First-principles data

| compound | case | method | result |
|---|---|---|---|
| gaseous [CuCl]2 | name: copper monochloride dimer | ωB97X-D3(BJ) | partial charge per Cu atom (Hirshfeld) 0.33 e; partial charge per Cl atom (Hirshfeld) -0.33 e |
| gaseous [(CuCl)2]⁺ | doublet, cation of: copper monochloride dimer | ωB97X-D3(BJ) | partial charge per Cu atom (Hirshfeld) 0.63 e; partial charge per Cl atom (Hirshfeld) -0.13 e; Hirshfeld spin population on each Cu atom 0.30; Hirshfeld spin population on each Cl atom 0.20 |
| gaseous [Cu(iPr-amd)]2 | name: (N,N'-diisopropylacetamidinato)copper dimer | ωB97X-D3(BJ) | partial charge per Cu atom (Hirshfeld) 0.28 e; Hirshfeld charge on each N,N'-diisopropylacetamidinato ligand -0.28 e |